YInAl6N8 (Pm, monoclinic), neutral Al vacancy (VAl) (site 2 of 6), 32 atoms per supercell by DFT (r2SCAN) => net spin moment of the cell 3 μB, largest spin moment on one atom 0.621 μB